ordered ZnSe0.25S0.75 (#31)
functional: r2SCAN+rVV10
density: 4.51 g/cm³
energy above competing phases: 7 meV/atom
cohesive energy: 3.26 eV/atom

BaSi2O5 (C2/c)
functional: r2SCAN
electronic permittivity by r2SCAN: 2.62

MgAl2SiN4 (#121), temperature: 300
functional: PBEsol
lattice thermal conductivity along c at 300 K by the Boltzmann equation in PBEsol: 105.15 W/(m K)

Li7TaO6 (#146)
functional: r2SCAN
net moment: 0.00 μB per atom

MgHfN2 (#166)
functional: r2SCAN
electronic permittivity by r2SCAN: 7.18

Be2SnGeP4(213) (#82)
functional: r2SCAN
surface energy: 1.12 J/m²

Sc3As2S (#71)
functional: PBEsol
shear modulus: 65 GPa
Young's modulus: 159 GPa

Hf2Co(110) (#227), spin-unpolarized
functional: r2SCAN
surface energy: 2.04 J/m²

Ti8Al4CN3 (#164)
functional: r2SCAN
mean ε2 of the transitions between bands from 800 to 2500 nm: 27.1
mean absorption of a small sphere in water from 700 to 1350 nm: 6.3 μm² per μm³
mean absorption of a small sphere in water from 400 to 700 nm: 13.5 μm² per μm³

Ag2HgSnTe4 (#121)
functional: r2SCAN+rVV10
free path beyond which half of the heat is carried at 300 K by the Boltzmann equation in r2SCAN: 27.6 nm
share of the heat-carrying phonons' scattering that is by four-phonon collisions at 300 K by the Boltzmann equation in r2SCAN: 38.8 %

Sc3Se2S (#71)
functional: r2SCAN
width of the clear window above the lowest plasmon: 0.00 eV
width of the hyperbolic range of photon energy: 0.17 eV
chroma C*: 50
lightness L*: 75
redness a*: 2
yellowness b*: 50

CaNd2ZrN4 (#42)
functional: r2SCAN
largest coupling of a longitudinal thickness vibration: 15.3 %
largest longitudinal piezoelectric strain coefficient: 29.8 pC/N
largest longitudinal piezoelectric stress coefficient: 3.10 C/m²
largest transverse coefficient e31,f of a clamped film: 3.08 C/m²
largest longitudinal piezoelectric voltage coefficient: 72.7 mV m/N
largest harvesting figure e31,f²/ε: 24.2 GPa